We ran LAK ΔSCF on r2SCAN geometries on an O atom (neighbours Zn at 1.92 Å (which has 4 O), Zn at 1.93 Å (4 O), In at 2.08 Å (5 O); 2.77 Å from the defect) at an O vacancy holding one H (charge -1; as H on metal; the missing O was bonded to 3 In and 1 Zn; nearest metals In at 2.0 Å, In at 2.1 Å, Zn at 2.4 Å, Zn at 3.2 Å and Zn at 3.2 Å) in In-Ga-Zn oxide (amorphous, 2:1:3 metal atomic ratio) (remark: not checked against measurements; a learned potential made the glass; it may ionize in a larger cell; metals trap two of the electrons, and in HSE06 such forms are almost never as stable as charge +1; includes a lasting rearrangement of the glass; without the cell's charged background, about 0.2 eV higher per unit of positive charge) and found that its O 1s XPS binding energy shift vs. the mean over O atoms in the defect-free film is -1.14 eV.